DFT results

Task: estimate the PET-OMat-S (machine-learned potential) result for a neutral La vacancy (site 1 of 2) in La2Cd2PSbO2 (P4mm) (32-atom cell, from the pure elements).
Answer: E_f 6.3 eV

Task: estimate the r²SCAN result for H₂MnSeO₅ (C2/c) (remark: not the ground state).
Answer: lattice parameter a 7.092 Å, lattice constant b 8.252 Å and c-axis lattice parameter 7.870 Å

Task: estimate the OFR2 result for a (010)-oriented surface of Sr₂ZnGeN (P2₁/m) (9.4 Å thin film).
Answer: electronic DOS in a window of about ±0.2 eV centered on the Fermi energy 0.731 states/eV per atom

Task: estimate the PBEsol result for the point defect Mo_{Fe} (next to 4 Fe and 8 Ni) in Fe₅Pt₂PdNi₂ (P4mm) (with 20% molybdenum).
Answer: electronic DOS in a window of about ±0.4 eV centered on the Fermi energy 0.883 states/eV per atom, degree of spin polarisation around EF -29.50 %, total magnetic moment per cell 12.82 μ_B and largest local magnetic moment (spin contribution) 2.831 μ_B

Task: estimate the HSE06+D3 result for Bi₄Sb₂Se₉ (P-1).
Answer: mass per unit volume 6.929 g/cc, mean NN distance 2.805 Å, lattice parameter a 7.097 Å, lattice constant b 7.100 Å, c-axis lattice parameter 10.11 Å and average distance from Bi to its 6 nearest neighbors 2.946 Å

Q: What does r²SCAN give for the (10-10) surface of Zr2Co3Al (P63/mmc) (8.7 Å film)?
A: The mean NN distance is 2.492 Å, the geometric slab thickness excluding atomic radii is 7.337 Å and the shortest nearest-neighbor distance is 2.273 Å.

Q: What does r²SCAN give for CrB-type MnB?
A: The electronic DOS in a window of about ±0.4 eV centered on the Fermi energy is 0.352 states/eV per atom, the degree of spin polarisation around EF is 7.80 % and the largest local magnetic moment (spin contribution) is 2.234 μ_B.

Task: estimate the PBEsol result for the point defect As_{P} in UPTe (I4/mmm) (1 out of 10).
Answer: lattice parameter a 4.025 Å, c-axis lattice parameter 16.52 Å, average nearest-neighbor distance at the 8-coordinate dopant site 2.824 Å and relative change in volume per atom 0.642 %

Q: What does PBEsol give for Sr₂IrO₃ (Immm)?
A: The elastic Debye temperature θD is 399.1 K.

Q: What does LDA give for a (100)-oriented surface of Sr₂Pt₂Pd₂P₃ (I-4m2) (8.3 Å thin film)?
A: The workfunction is 3.6 eV.

Task: estimate the r²SCAN+SOC result for the (110) surface of LaYPt2 (Amm2) (10.2 Å film).
Answer: calculated E_gap 0.0 eV

Task: estimate the r²SCAN result for the point defect Baᵢ⁰ in Ba₈SrPt₄ (P-1) (26-atom simulation cell).
Answer: electronic DOS in a window of about ±0.4 eV centered on the Fermi energy 0.736 states/eV per atom

Task: estimate the mBEEF result for the point defect Ge_{Cu} in cuprite (Cu₂O) (with 6.25% germanium) (remark: doubtful).
Answer: total magnetic moment per cell 0.358 μ_B and largest local magnetic moment (spin contribution) 0.062 μ_B

Q: What does PBEsol give for Mg₃Ir₂PtIn₃ (P-62m)?
A: The formation energy is -0.3 eV atom⁻¹.

Q: What does r²SCAN give for the point defect S_{I} (4-fold site) in BaI₂ (P31m) (1 out of 18)?
A: The total magnetic moment per cell is 0.995 μ_B and the largest local magnetic moment (spin contribution) is 0.397 μ_B.

Q: What does GAM give for perovskite LaNiO₃ (R-3c)?
A: The electronic DOS in a window of about ±0.4 eV centered on the Fermi energy is 0.473 states/eV per atom.

Task: estimate the WC result for the point defect Pd_{Cu} (next to 4 Ag and 8 Cu) in AgCu₃ (C2/m) (with 8.33% palladium).
Answer: electronic DOS in a window of about ±0.4 eV centered on the Fermi energy 0.299 states/eV per atom

Task: estimate the LDA result for the point defect Fr_{Tl}⁰ in Fr₄TlF₅ (I4) (pure-element reservoirs, 40-atom supercell) (remark: doubtful: it includes the strain energy of another functional's geometry).
Answer: E_f -2.2 eV

Task: estimate the r²SCAN result for a (0001)-oriented surface of Au₂SnSb₂ (R-3m) (8.0 Å thin film).
Answer: workfunction 4.4 eV

Q: What does BEEF-vdW give for a (100)-oriented surface of Cs₂SrPb₂Se₄ (C2/m) (8.3 Å thin film) (remark: doubtful: it includes the strain energy of another functional's geometry)?
A: The surface formation energy is 0.2 J m⁻².

Task: estimate the PBEsol result for HfTiSi (P4/nmm) (remark: without LO-TO splitting).
Answer: ω_max(Γ) 366 1/cm

Task: estimate the r²SCAN result for IrNiCu4 (P4/mmm).
Answer: lattice parameter a 2.596 Å, c-axis lattice parameter 10.54 Å, mass per unit volume 11.80 g/cc, mean NN distance 2.504 Å and shortest nearest-neighbor distance 2.462 Å

Q: What does PBEsol give for the point defect Hf_{Ca} in CaAgCu₄ (F-43m) (1 out of 4)?
A: The electronic DOS in a window of about ±0.4 eV centered on the Fermi energy is 0.465 states/eV per atom.

Q: What does r²SCAN give for Ba₂GaSnAs (P2₁/m)?
A: The volume per atom is 36 Å^3/atom.